HSE gives the silicon-vacancy pair (Si_Hf–V_O) in polar orthorhombic hafnium oxide (space group Pca2₁) (charge -3, spin 1/2, on the O site with 3 Hf at a mean 2.10 Å, about C1 symmetry, nucleus: Hf with 6 O at 2.03 to 2.23 Å, 3.14 Å from the atom with the most spin) (remark: the electron may be partly the host's own) a Voronoi spin population of the atom of 0.236 electrons, a net s-electron spin within the atom's projector augmented-wave sphere of 0.006 electrons, a p-orbital spin population in the atom's PAW sphere of 0.006 electrons and a d-orbital spin population in the atom's PAW sphere of 0.145 electrons.
r2SCAN on HSE06 geometries predicts that the fluorine-vacancy pair (F_O–V_O) in zircon-type hafnium silicate (charge -2, spin 1/2, about Cs symmetry, nucleus: O with 1 Si at 1.75 Å and 2 Hf at 2.08 to 2.20 Å, 3.91 Å from the atom with the most spin, mean of 2 alike) has a Voronoi spin population of the atom of 0.016 electrons.
PBEsol on HSE06 geometries predicts that the aluminum-yttrium pair (Al_La–Y_La) in hexagonal lanthanum oxide (space group P-3m1) (charge +1, spin 1/2, about C1 symmetry, nucleus: La with 7 O at 2.37 to 2.87 Å, 2.58 Å from the atom with the most spin) (remark: a lower, rearranged state exists) has a Voronoi spin population of the atom of -0.005 electrons.
HSE predicts that a bismuth substitutional on silicon in sinoite (disilicon dinitride oxide) (charge 0, spin 1/2, about C1 symmetry, nucleus: Si with 1 O at 1.61 Å and 3 N at 1.68 to 1.75 Å, 4.83 Å from the atom with the most spin) has a Voronoi spin population of the atom of 0.008 electrons, a net s-electron spin within the atom's projector augmented-wave sphere of -0.001 electrons, a p-orbital spin population in the atom's PAW sphere of 0.001 electrons and a d-orbital spin population in the atom's PAW sphere of 0.004 electrons.
r2SCAN on HSE06 geometries gives a chromium substitutional on gallium in gallium arsenide (charge 0, spin 3/2, about C3v symmetry, nucleus: Ga with 4 As at 2.45 to 2.47 Å, 3.99 Å from the atom with the most spin, mean of 6 alike) a Voronoi spin population of the atom of 0.004 electrons.
HSE predicts that Y on Zr's site next to a vacancy of O in ZrSiO4 (space group I41/amd) (charge 0, spin 1/2, about Cs symmetry, nucleus: Y with 7 O at 2.17 to 2.37 Å, part of the defect, 3.7 Å from the atom with the most spin) (remark: this charge is never the stable one) has a Voronoi spin population of the atom of 0.062 electrons, a net s-electron spin within the atom's projector augmented-wave sphere of 0.002 electrons, a p-orbital spin population in the atom's PAW sphere of 0.012 electrons, a d-orbital spin population in the atom's PAW sphere of 0.017 electrons and an atomic f spin population ρf (PAW sphere) of 0.002 electrons.
r2SCAN on HSE06 geometries predicts that Se on Si's site next to interstitial Cl in diamond cubic Si (space group Fd-3m) (charge 0, spin 1/2, about Cs symmetry, nucleus: Si with 4 Si at 2.36 to 2.37 Å, 5.84 Å from the atom with the most spin, mean of 2 alike) (remark: probably depends on the cell's size; sensitive to the k-mesh) has a Voronoi spin population of the atom of 0.005 electrons.
PBEsol on HSE06 geometries predicts that Mg on Zr's site next to Y on Zr's site in monoclinic ZrO2 (space group P21/c) (charge 0, spin 1/2, about C1 symmetry, nucleus: Y with 7 O at 2.17 to 2.40 Å, part of the defect, 3.23 Å from the atom with the most spin) has a Voronoi spin population of the atom of 0.004 electrons.
DD-PBE0 on HSE06 geometries gives an iron substitutional on silicon in 3C-silicon carbide (3C polytype, charge 0, spin 2, about C3v symmetry, nucleus: Si with 4 C at 1.86 to 1.89 Å, 3.09 Å from the atom with the most spin, mean of 6 alike) (remark: may be spin-contaminated) a Voronoi spin population of the atom of 0.024 electrons.
DD-PBE0 on HSE06 geometries gives the gallium-nitrogen pair (Ga_Sn–N_O) in rutile tin dioxide (space group P4₂/mnm) (charge -1, spin 1/2, about C2v symmetry, nucleus: Sn with 5 O at 2.07 to 2.09 Å and 1 N at 2.11 Å, 2.11 Å from the atom with the most spin, mean of 2 alike) a Voronoi spin population of the atom of -0.005 electrons.
PBEsol on HSE06 geometries predicts that a hafnium substitutional on gallium in gallium phosphide (charge 0, spin 1/2, about D2 symmetry, nucleus: Ga with 4 P at 2.35 to 2.36 Å, 7.74 Å from the atom with the most spin, mean of 4 alike) has a Voronoi spin population of the atom of 0.003 electrons.
r2SCAN on HSE06 geometries predicts that a nickel substitutional on yttrium in cubic yttrium oxide (space group Ia-3) (charge -2, spin 1/2, on the Y site with 6 O at a mean 2.28 Å, about C1 symmetry, nucleus: Y with 6 O at 2.22 to 2.33 Å, 3.24 Å from the atom with the most spin) has a Voronoi spin population of the atom of -0.015 electrons.
r2SCAN on HSE06 geometries gives the tin-vacancy pair (Sn_Ge–V_Si) in zinc-blende Si₀.₅Ge₀.₅ (space group F-43m) (an ordered alloy, charge 0, spin 1, about C3v symmetry, nucleus: Si with 4 Ge at 2.40 Å, 6.09 Å from the atom with the most spin, mean of 6 alike) (remark: the ground state is unsure; probably depends on the cell's size) a Voronoi spin population of the atom of 0.014 electrons.
HSE gives a platinum substitutional on hafnium in ordered Hf₀.₅Zr₀.₅O₂ (space group Pc) (polar orthorhombic phase, Hf and Zr in alternate (001) planes, charge -1, spin 1/2, about C1 symmetry, nucleus: Zr with 7 O at 2.03 to 2.28 Å, 3.22 Å from the atom with the most spin) a Voronoi spin population of the atom of -0.003 electrons and a d-orbital spin population in the atom's PAW sphere of -0.002 electrons.
HSE predicts that Sn on Si's site next to interstitial Li in α-quartz SiO2 (space group P3221) (charge 0, spin 1/2, about C1 symmetry, nucleus: Sn with 4 O at 1.96 to 2.11 Å, part of the defect and with the most spin) has a Voronoi spin population of the atom of 0.469 electrons, a net s-electron spin within the atom's projector augmented-wave sphere of 0.318 electrons, a p-orbital spin population in the atom's PAW sphere of 0.090 electrons, a d-orbital spin population in the atom's PAW sphere of 0.015 electrons and an atomic f spin population ρf (PAW sphere) of 0.017 electrons.
PBEsol on HSE06 geometries gives the lanthanum-zinc pair (La_Al–Zn_Al) in alpha-alumina (charge 0, spin 1/2, about C1 symmetry, nucleus: La with 10 O at 2.14 to 3.00 Å, part of the defect, 4.12 Å from the atom with the most spin) a Voronoi spin population of the atom of 0.036 electrons.
HSE gives rhodium at an interstitial site in β-silicon nitride (space group P6₃/m) (charge 0, spin 1/2, about C1 symmetry, nucleus: Rh with 4 N at 2.38 to 2.58 Å and 2 Si at 2.52 to 2.72 Å, part of the defect and with the most spin) a Voronoi spin population of the atom of 0.881 electrons, a net s-electron spin within the atom's projector augmented-wave sphere of -0.001 electrons, a p-orbital spin population in the atom's PAW sphere of 0.001 electrons and a d-orbital spin population in the atom's PAW sphere of 0.846 electrons.
HSE predicts that a rhodium substitutional on magnesium in magnesium oxide (charge 0, spin 1/2, about D4h symmetry, nucleus: Rh with 6 O at 2.12 to 2.28 Å, part of the defect and with the most spin) has a Voronoi spin population of the atom of 0.780 electrons, a net s-electron spin within the atom's projector augmented-wave sphere of 0.003 electrons, a p-orbital spin population in the atom's PAW sphere of -0.001 electrons and a d-orbital spin population in the atom's PAW sphere of 0.774 electrons.
DD-PBE0 on HSE06 geometries gives Si on Al's site next to Zr on Al's site in wurtzite AlN (space group P63mc) (charge 0, spin 1, about C1 symmetry, nucleus: Zr with 5 N at 2.12 to 2.67 Å, part of the defect and with the most spin) a Voronoi spin population of the atom of 1.058 electrons.